## calcium/indium phosphide (100)
r2SCAN with HSE06 band edges results
remark: this method failed a lab check: a barrier's change between two contacts on one III–V crystal; this method failed a lab check: a barrier's change between two nitrides or other such compounds on Si or Ge
n-type Schottky barrier: -0.19 eV
p-type Schottky barrier: 1.53 eV

## rhodium (111) bonded to α-silicon nitride-type silicon nitride (0001)
r2SCAN+rVV10 with HSE06 band edges results
n-type Schottky barrier: 4.01 eV

## ScCu2Ga on Ga2AsP(001)
r2SCAN with HSE06 band edges results
remark: this method failed its lab check
n-type Schottky barrier: 0.62 eV
p-type Schottky barrier: 1.19 eV

## amorphous Sm0.7Ba0.3O1.35 on GaN
r2SCAN with hybrid band edges results
remark: a learned potential made the glass; this method failed a lab check: barrier for electrons; 4f levels left out
conduction-edge offset (Sm0.7Ba0.3O1.35 relative to GaN): 1.154 eV

## cubic FeCo (110)/tetragonal Si3Ge (112) [diamond structure (110)] Schottky contact
r2SCAN+rVV10 with HSE06 band edges results
remark: this method failed a lab check: a barrier's change between two metals on one substrate
n-type Schottky barrier: 0.30 eV
p-type Schottky barrier: 0.52 eV

## amorphous B0.7Sc0.3O1.5 on AlGaAs2
r2SCAN with hybrid band edges results
remark: a learned potential made the glass; this method failed its lab check
conduction-edge offset (B0.7Sc0.3O1.5 relative to AlGaAs2): 2.104 eV
valence-edge offset (hole barrier): 4.394 eV

## monolayer ZrNCl on Nb(100)
r2SCAN+rVV10 with HSE06 band edges results
remark: the sheet didn't stay whole; this method failed a lab check: a barrier's change between two contacts, against spectra
n-type Schottky barrier: -0.185 eV
p-type Schottky barrier: 3.066 eV

## yttrium oxide/ML tungsten diselenide heterojunction
r2SCAN with hybrid band edges results
remark: a learned potential made the glass; this method failed its lab check
conduction-edge offset (Y2O3 relative to WSe2): 2.55 eV
valence-edge offset (hole barrier): 1.151 eV

## P in place of Ge at the interface of TiGe2(010) on Ge(001), 1.24×10¹⁴ per cm²
DFT-r2SCAN results
remark: the Fermi level reaches a band edge; an idealized interface; this method failed its lab check
n-type Schottky barrier height: 0.31 eV
p-type SBH: 0.04 eV

## Fm-3m Co2FeAl(111) on R-3 CrCl3(0001)
r2SCAN+rVV10 with HSE06 band edges results
remark: this method failed a lab check: a barrier's change between two metals on one substrate
n-type Schottky barrier: 1.11 eV
p-type Schottky barrier: 2.80 eV

## Pd2Ga/3C-SiC (100)
r2SCAN with HSE06 band edges results
remark: this method failed its lab check
n-type Schottky barrier: 0.79 eV
p-type Schottky barrier: 1.43 eV

## cubic LuMg (100)/4H silicon carbide (11-20) Schottky contact
r2SCAN+rVV10 with HSE06 band edges results
remark: this method failed a lab check: a barrier's change between two metals on one substrate
n-type Schottky barrier: 1.77 eV
p-type Schottky barrier: 1.37 eV